First-principles data

Q: What does HISS give for V<sub>4</sub>AlZn<sub>5</sub> (P1, no. 1) (remark: doubtful: the cell and its end members may not have kept one structure)?
A: The formation energy referenced to the C2/m phases of V<sub>2</sub>Al<sub>3</sub> and V<sub>2</sub>Zn<sub>3</sub> is 94.21 meV per atom.